Calculated properties

At the r²SCAN level, Cu3AsS4 (P-43m) shows a unit-cell edge length a of 5.256 Å, a ρ_calc of 4.504 g/cm^3, a mean nearest-neighbour distance of 2.273 Å and a mean nearest-neighbour (NN) distance of sulfur for a coordination number of 4 of 2.276 Å. In experiments on Cu3AsS4 (enargite, Pmn21), the density is 4.463 g/cm³ (299 K).
At the HSE level, ordered MgS0.5Te0.5 (I-42d) shows a unit-cell edge length a of 6.068 Å, a unit-cell parameter c of 11.98 Å, a ρ_calc of 3.135 g/cm^3, a mean nearest-neighbour distance of 2.549 Å and a mean nearest-neighbour (NN) distance of magnesium for a coordination number of 4 of 2.625 Å.
According to r²SCAN, LaPt4 (I4/mmm) has a unit-cell edge length a of 6.449 Å, a unit-cell parameter c of 4.615 Å, a ρ_calc of 15.91 g/cm^3, a mean nearest-neighbour distance of 2.649 Å and a mean nearest-neighbour (NN) distance of lanthanum for a coordination number of 8 of 3.019 Å.
According to r²SCAN, Cd2OTe (I-42d) has a unit-cell edge length a of 5.809 Å, a unit-cell parameter c of 11.37 Å, a ρ_calc of 6.378 g/cm^3, a mean nearest-neighbour distance of 2.382 Å and a mean nearest-neighbour (NN) distance of cadmium for a coordination number of 2 of 2.229 Å.